Simulation summary

With LDA, we obtain for Ga6PSb3As2 (C2) (remark: doubtful: it includes the strain energy of another functional's geometry) a formation energy of -0.19 eV atom⁻¹.